{"compound": "orthorhombic Ra₂Pt₂Ag", "space_group": "Immm, #71", "method": "anisotropic Eliashberg theory in r2SCAN", "superconducting temperature by anisotropic Eliashberg theory in r2SCAN [K]": 0.0}
{"compound": "orthorhombic Fe₃Pt(010) surface", "space_group": "Immm, #71", "method": "r2SCAN", "surface energy [J/m²]": 2.07}
{"compound": "tetragonal IrPt₂", "space_group": "P4/nmm, #129", "method": "r2SCAN+rVV10", "volume [Å³ per atom]": 14.8}
{"compound": "rhombohedral Hf₃Be₄C₅", "space_group": "R3̄m, #166", "method": "PBEsol", "bulk modulus [GPa]": 230}
{"compound": "tetragonal Cu₃Zn₂Ga", "space_group": "P4/mmm, #123", "method": "PBEsol", "bulk modulus [GPa]": 132}
{"compound": "rhombohedral KHg₂F₆", "space_group": "R32, #155", "method": "r2SCAN", "net moment [μB per atom]": 0.00}
{"compound": "cubic Pb₃CdO₄(111) surface", "space_group": "P4̄3n, #218", "method": "r2SCAN", "remark": "perhaps lowered by a distortion", "surface energy [J/m²]": 0.07}
{"compound": "trigonal Bi₄GeSe₇", "space_group": "P3̄m1, #164", "method": "rev-vdW-DF2", "density [g/cm³]": 7.23, "energy above competing phases [meV/atom]": 4}
{"compound": "tetragonal BaO", "space_group": "P4/nmm, #129", "measured": "BaO (cubic, Fm-3m): band gap = 3.8 eV (300 K)", "method": "HSE06", "calculated band gap [eV]": 4.82}
{"compound": "cubic V₈C₇", "space_group": "Fm3̄m, #225", "method": "r2SCAN", "shear modulus [GPa]": 195, "Young's modulus [GPa]": 475}
{"compound": "cubic V₃Co₂BeN", "space_group": "Fd3̄m, #227", "method": "a learned potential, quasi-harmonic to first order, on a structure that the potential relaxed and DFT didn't", "mean linear thermal expansion at 300 K by a learned potential [10⁻⁶/K]": 8.6, "mean linear thermal expansion from 300 to 1000 K by a learned potential [10⁻⁶/K]": 9.8, "mean Grüneisen parameter at 300 K by a learned potential": 1.73, "thermal pressure coefficient at 300 K by a learned potential [MPa/K]": 5.66, "thermal expansion along a at 300 K by a learned potential [10⁻⁶/K]": 8.6, "thermal expansion along b at 300 K by a learned potential [10⁻⁶/K]": 8.6}
{"compound": "LiC5", "space_group": "C2/m", "method": "r2SCAN", "volume [Å³ per atom]": 8.3}
{"compound": "rhombohedral Sb₄Te₃", "space_group": "R3̄m, #166", "method": "r2SCAN+D4", "width of the hyperbolic range of photon energy [eV]": 0.00, "chroma C*": 3, "lightness L*": 87, "redness a*": 1, "yellowness b*": -3, "share of sunlight that a flat surface absorbs [%]": 33}
{"compound": "zinc-blende GeC", "space_group": "F-43m", "method": "HSE06", "calculated least direct gap [eV]": 4.59, "density [g/cm³]": 5.93}
{"compound": "tetragonal V₅Ge₃", "space_group": "I4/mcm, #140", "measured": "formation enthalpy = -331.8 kJ/mol (tetragonal, 298 K)", "method": "PBEsol", "energy of formation [eV per atom]": -0.44}
{"compound": "monoclinic MoTc₄Si₃(112) surface", "space_group": "C2/m, #12", "method": "r2SCAN", "work function [eV]": 4.62}
{"compound": "CuI", "space_group": "P4/nmm", "measured": "CuI (F-43m): band gap = 2.95 eV (298 K)", "method": "HSE06", "calculated band gap [eV]": 2.85}
{"compound": "monoclinic PbLaCoRuO₆", "space_group": "Pc, #7", "method": "r2SCAN", "volume [Å³ per atom]": 12.3}
{"compound": "orthorhombic PbBrCl", "space_group": "Pnma, #62", "method": "r2SCAN", "density [g/cm³]": 6.36, "energy above competing phases [meV/atom]": -7, "cohesive energy [eV/atom]": 3.06}
{"compound": "tetragonal Rb₂TiF₅", "space_group": "P4/mmm, #123", "method": "r2SCAN+rVV10", "volume [Å³ per atom]": 18.9}
{"compound": "ZnB2Se4", "space_group": "Pban", "method": "r2SCAN+rVV10", "energy of formation [eV per atom]": -0.22}
{"compound": "CaTh2O5", "space_group": "P21/c", "method": "HSE06", "calculated least direct gap [eV]": 5.67, "calculated band gap with spin-orbit coupling [eV]": 5.54, "density [g/cm³]": 8.18, "energy above competing phases [meV/atom]": 151}
{"compound": "tetragonal ordered Hf₀.₈₇₅Ti₀.₁₂₅O₂", "space_group": "P4̄m2, #115", "method": "r2SCAN", "electronic permittivity": 4.92, "lowest optical vibration at Γ [cm⁻¹]": 68, "highest vibration at Γ, with the longitudinal shift [cm⁻¹]": 757, "mean frequency of the polar vibrations [cm⁻¹]": 165}
{"compound": "orthorhombic Ag₂MgSiTe₄", "space_group": "Pnma, #62", "method": "r2SCAN", "energy of formation [eV per atom]": -0.30}